{"formula": "Ba₄BiTeO", "sg": "P2₁/m", "xc": "r2SCAN", "D(E) averaged from about 0.4 eV below to about 0.4 eV above EF [states/eV per atom]": 0.673}
{"formula": "Pd₄Ge(100) surface", "sg": "Cmmm", "case": "film 6.0 angstroms in thickness", "xc": "PET-MAD-S 1.6 (machine-learned potential)", "γ_surf [J/m2]": 1.38}
{"formula": "Na₂Li₂PbSb₂", "sg": "R3̄m", "xc": "HSE06", "me* [m₀]": 0.21}
{"formula": "Fe₄NiAl₃", "sg": "Cmmm", "xc": "HISS", "remark": "doubtful: it includes the strain energy of another functional's geometry", "enthalpy of mixing ΔH_mix from the Cmmm end members Fe₅Al₃ and Ni₅Al₃ [meV per atom]": 120.1}
{"formula": "perovskite YGaO₃", "case": "hafnium dopant on an yttrium site, 25% Hf doping", "xc": "PBEsol", "theoretical widest DOS gap near the Fermi level EF [eV]": 3.477, "theoretical ε(lowest unoccupied) − ε(highest occupied) [eV]": 0.000}
{"formula": "Ni₆AuIn₃Sn₂", "sg": "Pmm2", "case": "silicon dopant on a tin site (site 1 of 2), site fraction 1/4", "xc": "mBEEF", "D(E) averaged from about 0.4 eV below to about 0.4 eV above EF [states/eV per atom]": 0.590}
{"formula": "BaCF(010) surface", "sg": "C2/m", "case": "film 4.3 angstroms in thickness", "xc": "HISS", "theoretical lowest direct bandgap [eV]": 4.782}
{"formula": "K₂UF₆(101̄0) surface", "sg": "P6̄2m", "case": "film 5.7 angstroms in thickness", "xc": "r2SCAN", "γ_surf [J/m2]": 0.40}
{"formula": "SrPt₃P", "sg": "Pm", "xc": "PBEsol", "D(E) averaged from about 0.4 eV below to about 0.4 eV above EF [states/eV per atom]": 0.490}
{"formula": "PdNb₂Te₄Se₂", "sg": "Cm", "xc": "rev-vdW-DF2", "remark": "doubtful: it includes the strain energy of another functional's geometry", "enthalpy of formation [eV per atom]": -0.45}
{"formula": "Ba₂Ir₃O₉", "sg": "I23", "case": "strontium dopant on a barium site, site fraction 1/4", "xc": "r2SCAN", "D(E) averaged from about 0.4 eV below to about 0.4 eV above EF [states/eV per atom]": 0.529}
{"formula": "La₆ZrO₁₂", "sg": "R3̄", "case": "neutral interstitial copper atom, simulation box of 38 atoms", "xc": "PBEsol", "D(E) averaged from about 0.4 eV below to about 0.4 eV above EF [states/eV per atom]": 0.693, "spin polarisation of the electronic states near the Fermi level [%]": -4.28, "net magnetic moment of the simulation cell (spin only) [Bohr magnetons]": 0.490, "maximum site-projected spin moment [Bohr magnetons]": 0.075}
{"formula": "NbGe₂", "sg": "P3₂12", "case": "gold dopant on a germanium site, site fraction 1/18", "xc": "HSE06", "D(E) averaged from about 0.4 eV below to about 0.4 eV above EF [states/eV per atom]": 0.262}
{"formula": "LaHfAu2Ga2", "sg": "P-6m2", "case": "(11-20) surface, 6.7 Å film", "xc": "HSE12s", "D(E) averaged from about 0.2 eV below to about 0.2 eV above EF [states/eV per atom]": 0.626}
{"formula": "ZrTaSi", "sg": "P4/nmm", "xc": "optPBE-vdW", "D(E) averaged from about 0.4 eV below to about 0.4 eV above EF [states/eV per atom]": 0.453}
{"formula": "Fe3Pd4Ni2", "sg": "C2/m", "xc": "r2SCAN", "average distance d_avg from Pd to the 12 nearest atoms [Å]": 2.661}